| Formula | System | Method | Remark | Result |
|---|---|---|---|---|
| perovskite CaTiO₃ with 1 Sc and 1 Nb both substituting for Ti per 8 formula units | most favorable arrangement found, cell and ions relaxed, space group P1, referred to pseudo-cubic axes a ≤ b ≤ c | PBEsol on r2SCAN+rVV10 geometries | not checked against measurements | mean Born effective charge of Nb along a 7.84 e; mean Born effective charge of Nb along b 7.88 e; mean Born effective charge of Nb along c 6.86 e; mean Born effective charge of Sc along a 4.97 e; mean Born effective charge of Sc along b 5.03 e; mean Born effective charge of Sc along c 4.81 e |
| perovskite CaTiO₃ with 1 Ga and 1 Nb both substituting for Ti per 8 formula units | most favorable arrangement found, cell and ions relaxed, space group P1, referred to pseudo-cubic axes a ≤ b ≤ c | PBEsol on r2SCAN+rVV10 geometries | not checked against measurements | mean Born effective charge of Nb along a 7.95 e; mean Born effective charge of Nb along b 6.48 e; mean Born effective charge of Nb along c 7.88 e; mean Born effective charge of Ga along a 4.21 e; mean Born effective charge of Ga along b 4.20 e; mean Born effective charge of Ga along c 4.24 e |